DFT results

r2SCAN+U+rVV10 predicts that PbInVCl6 [P312] has a net magnetic moment of 0.22 μB per atom.
r2SCAN gives LaY2InN [#123] a shear modulus of 57.3 GPa, a Young's modulus of 140 GPa, a Poisson ratio of 0.22, a density of 6.16 g/cm³, a hydrostatic bulk modulus of 82.8 GPa and a universal anisotropy index of 0.16.
r2SCAN+rVV10 gives TlHg3Cl7 [#12] a hole mass (at 4° from the normal to the ab plane) of 0.30 m_e, a hole mass (at 4° from a) of 5.7 m_e and a hole mass (along b) of 12 m_e.
r2SCAN+U gives Ca3ZnCoO6 [#15] a Neel temperature of 2.5 K, a mean field temperature of 3.8 K, a Curie Weiss temperature of -1.6 K, a magnon bandwidth of 2.6 meV, a fastest magnon speed of 1.2 km/s and a slowest magnon speed of 0.47 km/s.
r2SCAN with spin–orbit coupling gives CsNaPdBi2 [Cmcm] a valence spin splitting of 0.00 meV, a valence spin splitting coefficient α of 0.00 eV Å, a conduction spin splitting of 0.00 meV and a conduction spin splitting coefficient α of 0.00 eV Å.
r2SCAN+rVV10 predicts that Zr2Se3S3 [Pm] has an electron mass within layers of 0.54 m_e, an electron density of states mass of 1.1 m_e, an effective density of conduction states at 300 K of 3e+19 per cm³, a distance to the next conduction band of 0.34 eV, a hole mass of 0.52 m_e and a hole mass within layers of 0.36 m_e.
HSE06 gives Sr3(BO3)2 [Pnnm] a calculated band gap of 5.30 eV.
r2SCAN with spin–orbit coupling predicts that Fr2BiCuCl6 [Fm-3m] has a valence spin splitting of 0.00 meV, a valence spin splitting coefficient α of 0.00 eV Å, a conduction spin splitting of 0.00 meV and a conduction spin splitting coefficient α of 0.00 eV Å.